First-principles data

r²SCAN gives Hf2Nb2Pd (space group I4/mmm) a reflectance (450 nm) of 57 %, a reflectance (550 nm) of 58 %, a reflectance (633 nm) of 60 % and a reflectance (650 nm) of 60 %.
r²SCAN gives FePd₆Bi (space group #123) a states at the Fermi level of 0.39 per eV per atom.